With r2SCAN meta-GGA, we obtain for a neutral Ti-site vacancy (V_{Ti}) in TiS2 (I4/m) (36-atom cell) an average outward displacement of the defect's nearest neighbors of 0.232 Å and a maximum atomic displacement in the host lattice of 0.933 Å.
Calculations on CoTeBr (R3m) with DFT (PBEsol) yield a hole eff. mass (directional harmonic avg.) of 3.272 m0.
With DFT (PBEsol), we obtain for LaNi4Si2 (I4/mcm) a mean density of states in a window of roughly ±0.4 eV centred on EF of 0.638 states/eV per atom, a shear modulus (VRH average) of 41.97 GPa, an E_VRH of 116.0 GPa, an elastic stiffness coefficient c11 of 251.8 GPa, an elastic stiffness coefficient c12 of 96.54 GPa and an elastic stiffness coefficient c13 of 133.2 GPa.
With SG4, we obtain for SrAg2Al2 (P4/nmm) a mean density of states in a window of roughly ±0.2 eV centred on EF of 0.496 states/eV per atom.
Calculations on a (1 1 0)-oriented surface of Zr3RhN (Cmcm) (6.2 Å film) with r2SCAN meta-GGA yield an average nearest-neighbor distance of 2.267 Å, a film thickness (nucleus to nucleus) of 5.174 Å and a minimum interatomic distance of 2.091 Å.
Calculations on a neutral Te antisite on the Se site (Te_{Se}) (site 6 of 7) in W3MoSe7Te (Pm) (24-atom cell, from the pure elements) with r2SCAN+D3(BJ) yield a defect formation energy of 0.83 eV.
Calculations on Cs3RbTl2Cl10 (Pmm2) with HSE06 hybrid DFT yield a mean bond length at the Rb site for 10-fold coordination of 3.737 Å.
With DFT (PBEsol), we obtain for Mg substituting for Sc (15-fold site) in Sc5Si3 (P63/mcm) (1 in 20) a mean density of states in a window of roughly ±0.4 eV centred on EF of 0.680 states/eV per atom.
With DFT (PBEsol), we obtain for a (110)-oriented slab of Sc2CuS (about 10 Å thick (on the ordered crystal's own axes), with Lu for the outermost Sc) a mean density of states in a window of roughly ±0.2 eV centred on EF of 0.731 states/eV per atom.
When undoped CdSiP2 (chalcopyrite, I-42d) is measured, the band gap is 2.2 eV (0 K). With HSE12, we obtain for Be substituting for Cd (Be_{Cd}) in CdSiP2 chalcopyrite (1 in 8) a computed largest energy gap near the Fermi level of 2.116 eV and a computed E_gap (HOMO-LUMO) of 2.116 eV.
Calculations on a neutral Si antisite on the Cu site (Si_{Cu}) in BaCu2Si (R-3m) (32-atom cell, from the pure elements) with PET-OMAD-S (machine-learned potential) yield a defect formation energy of -0.04 eV.
With r2SCAN+rVV10, we obtain for Al substituting for Ga (Al_{Ga}) in Zr5Co2Ga (I4/mcm) (1 in 4) a substitution energy E_sub of 0.58 eV.